DFT (PBE) predicts that a bcc iron(001) slab (Im3̄m, #229) (12.7 Å film) has a magnetization M of 2.5 μB/atom.
DFT (PBEsol) gives a neutral H interstitial in Ga4As3Sb (Amm2) (32-atom cell) a displacement d_max of the most displaced host atom of 0.482 Å.
DFT (PBE) predicts that an orthorhombic C5 Ta4 Zr1(010) slab (Immm, #71) (6.8 Å film) has a mean nearest-neighbor separation of 2.184 Å, a z_max − z_min of the slab's atomic positions of 4.713 Å and a smallest interatomic separation of 2.080 Å.
DFT (PBEsol) gives a TlSe-type InTlTe₂(101) slab (5.4 Å film) (remark: doubtful: the cells may differ in a second way, such as a distortion that only some of them made, so their differences needn't come from the stated change) an electron affinity (EA) of 3.7 eV.
PET-MAD-S 1.6+D3(BJ) (machine-learned potential) predicts that Cd3ZnTeS3 (R3m) has an E_f of -0.8 eV atom⁻¹.
DFT (PBEsol) gives tetragonal C3 Ta2 Ti1 (I4/mmm, #139) a DOS near E_F (about ±0.2 eV) of 0.309 states/eV per atom.
DFT-LDA gives an orthorhombic iron monoboride(001) slab (Pnma, #62) (4.0 Å film) a magnetization M of 1.0 μB/atom.
BLYP predicts that tetragonal ordered Ba₀.₅Sr₀.₅Hf₀.₅Zr₀.₅O₃ (I4̄, #82) has an average volume per atom of 15 Å³ per atom.